According to PBEsol+DMFT, the V_Co^{×} defect in hafnium cobalt phosphide HfCo2P2 [#164] (calculated in a cell of 30 atoms) has a largest long-lived d-shell local moment in the paramagnetic state of 0.184 μB and a largest unscreened (instantaneous) d-shell local moment of 1.396 μB. At the PBEsol+DMFT level, Ti4CN3(010) [#13] (12.0 Å thick layer) shows a largest long-lived d-shell local moment in the paramagnetic state of 0.133 μB, a largest unscreened (instantaneous) d-shell local moment of 1.476 μB and a quasi-particle mass in units of the bare band mass of 1.161. According to PBEsol+DMFT, Ti4MnSe8 [I-4m2] has a largest long-lived d-shell local moment in the paramagnetic state of 4.304 μB and a largest unscreened (instantaneous) d-shell local moment of 4.369 μB. According to PBEsol+DMFT, Nb4Mn5Al [P4/mmm] has a largest long-lived d-shell local moment in the paramagnetic state of 0.716 μB, a largest unscreened (instantaneous) d-shell local moment of 2.017 μB and a quasi-particle mass in units of the bare band mass of 1.535. At the PBEsol+DMFT level, the Mn-Sn compound Mn3Sn [#194] shows a largest long-lived d-shell local moment in the paramagnetic state of 2.017 μB and a largest unscreened (instantaneous) d-shell local moment of 2.683 μB. At the PBEsol+DMFT level, the W_Mo defect in A15 Mo3Ge [#223] (dopant: W, 16.7%) shows a largest long-lived d-shell local moment in the paramagnetic state of 0.056 μB and a largest unscreened (instantaneous) d-shell local moment of 1.746 μB. At the PBEsol+DMFT level, Ti2IrCo2PtAl2 [#115] shows a largest long-lived d-shell local moment in the paramagnetic state of 0.972 μB, a largest unscreened (instantaneous) d-shell local moment of 1.595 μB and a quasi-particle mass in units of the bare band mass of 2.868. At the PBEsol+DMFT level, the Ru-Co compound Ru5Co3 [#156] shows a largest long-lived d-shell local moment in the paramagnetic state of 0.661 μB and a largest unscreened (instantaneous) d-shell local moment of 1.617 μB. At the PBEsol+DMFT level, the Vac_Ir^{×} defect (site 2 of 3) in lanthanum vanadium iridium silicide La2VIr4Si3 [#115] (calculated in a cell of 30 atoms) shows a largest long-lived d-shell local moment in the paramagnetic state of 0.594 μB and a largest unscreened (instantaneous) d-shell local moment of 1.884 μB. At the PBEsol+DMFT level, a (010)-oriented surface of magnesium rhodium nickel antimonide Mg2RhNiSb2 [#72] (12.4 Å thick layer) shows a largest long-lived d-shell local moment in the paramagnetic state of 0.130 μB, a largest unscreened (instantaneous) d-shell local moment of 1.086 μB and a quasi-particle mass in units of the bare band mass of 1.225. At the PBEsol+DMFT level, the Mn-Fe-Ni compound MnFe2Ni [#99] shows a largest long-lived d-shell local moment in the paramagnetic state of 1.381 μB, a largest unscreened (instantaneous) d-shell local moment of 2.300 μB and a quasi-particle mass in units of the bare band mass of 2.518. According to PBEsol+DMFT, the Ta_Ni^{×} defect (12-fold site) in tantalum nickel arsenide TaNi7As2 [#139] (calculated in a cell of 50 atoms) has a largest long-lived d-shell local moment in the paramagnetic state of 0.107 μB and a largest unscreened (instantaneous) d-shell local moment of 1.036 μB. At the PBEsol+DMFT level, a (110)-oriented surface of Ru-Fe-Al compound RuFe2Al3 [#123] (6.2 Å thick layer) shows a largest long-lived d-shell local moment in the paramagnetic state of 1.601 μB, a largest unscreened (instantaneous) d-shell local moment of 2.181 μB and a quasi-particle mass in units of the bare band mass of 2.926. At the PBEsol+DMFT level, the Mn-Fe-Co compound MnFe3Co [#8] shows a largest long-lived d-shell local moment in the paramagnetic state of 0.729 μB, a largest unscreened (instantaneous) d-shell local moment of 2.129 μB and a quasi-particle mass in units of the bare band mass of 1.844. At the PBEsol+DMFT level, a (010)-oriented surface of titanium vanadium oxide TiVO4 [#11] (3.7 Å thick layer) shows a largest long-lived d-shell local moment in the paramagnetic state of 0.826 μB and a largest unscreened (instantaneous) d-shell local moment of 1.584 μB. According to PBEsol+DMFT, the Mn-Co compound Mn2Co [#141] (remark: not the ground state) has a largest long-lived d-shell local moment in the paramagnetic state of 1.033 μB, a largest unscreened (instantaneous) d-shell local moment of 2.284 μB and a quasi-particle mass in units of the bare band mass of 1.990. According to PBEsol+DMFT, hexagonal niobium diboride has a largest long-lived d-shell local moment in the paramagnetic state of 0.088 μB and a largest unscreened (instantaneous) d-shell local moment of 1.678 μB. According to PBEsol+DMFT, the Fe_Ir^{×} defect in iron iridium silicide Fe3IrSi4 [#146] (calculated in a cell of 32 atoms) has a largest long-lived d-shell local moment in the paramagnetic state of 0.431 μB and a largest unscreened (instantaneous) d-shell local moment of 1.664 μB. According to PBEsol+DMFT, K2MnGeF6(10-10) [#148] (5.2 Å thick layer) has a largest long-lived d-shell local moment in the paramagnetic state of 4.897 μB and a largest unscreened (instantaneous) d-shell local moment of 4.907 μB. According to PBEsol+DMFT, the Pd-Ag-Zn compound Pd3AgZn [#12] has a largest long-lived d-shell local moment in the paramagnetic state of 0.015 μB and a largest unscreened (instantaneous) d-shell local moment of 0.538 μB. According to PBEsol+DMFT, corundum-type titanium(III) oxide has a largest long-lived d-shell local moment in the paramagnetic state of 0.140 μB and a largest unscreened (instantaneous) d-shell local moment of 1.329 μB. According to PBEsol+DMFT, BaCa3Sr2Fe2O12 [#81] has a largest long-lived d-shell local moment in the paramagnetic state of 2.662 μB and a largest unscreened (instantaneous) d-shell local moment of 2.985 μB. At the PBEsol+DMFT level, Hf2ZrNi2Pd2As4 [#42] shows a largest long-lived d-shell local moment in the paramagnetic state of 0.000 μB and a largest unscreened (instantaneous) d-shell local moment of 0.998 μB. According to PBEsol+DMFT, Cr2Ag2SbS6 [#12] has a largest long-lived d-shell local moment in the paramagnetic state of 2.923 μB and a largest unscreened (instantaneous) d-shell local moment of 3.176 μB. According to PBEsol+DMFT, the manganese rhodium aluminum silicide Mn4Rh8AlSi3 [#221] has a largest long-lived d-shell local moment in the paramagnetic state of 3.869 μB and a largest unscreened (instantaneous) d-shell local moment of 3.981 μB. According to PBEsol+DMFT, a (100)-oriented surface of lanthanum nickel germanide LaNiGe3 [#107] (6.6 Å thick layer) has a largest long-lived d-shell local moment in the paramagnetic state of 0.046 μB, a largest unscreened (instantaneous) d-shell local moment of 1.000 μB and a quasi-particle mass in units of the bare band mass of 1.085. According to PBEsol+DMFT, the scandium cobalt phosphide ScCoP [#62] has a largest long-lived d-shell local moment in the paramagnetic state of 0.215 μB and a largest unscreened (instantaneous) d-shell local moment of 1.397 μB. According to PBEsol+DMFT, the N_O defect (next to 2 V and 1 W) in tungsten vanadium oxide WVO4 [#109] (dopant: N, 12.5%) has a largest long-lived d-shell local moment in the paramagnetic state of 0.413 μB and a largest unscreened (instantaneous) d-shell local moment of 1.588 μB. At the PBEsol+DMFT level, the Gd_Y defect in yttrium iron silicide Y2Fe3Si [#194] (1 of 12 replaced) shows a largest long-lived d-shell local moment in the paramagnetic state of 1.189 μB and a largest unscreened (instantaneous) d-shell local moment of 2.079 μB. At the PBEsol+DMFT level, the Ni-Cu compound Ni2Cu7 [#189] shows a largest long-lived d-shell local moment in the paramagnetic state of 0.220 μB and a largest unscreened (instantaneous) d-shell local moment of 0.981 μB. According to PBEsol+DMFT, the Mn_In defect in chalcopyrite copper indium telluride (dopant: Mn, 10%) has a largest long-lived d-shell local moment in the paramagnetic state of 4.769 μB and a largest unscreened (instantaneous) d-shell local moment of 4.795 μB. According to PBEsol+DMFT, the Cr_Ti^{×} defect (site 1 of 2) in silver chromium titanium sulfide AgCrTiS4 [#3] (calculated in a cell of 28 atoms) has a largest long-lived d-shell local moment in the paramagnetic state of 3.028 μB and a largest unscreened (instantaneous) d-shell local moment of 3.270 μB.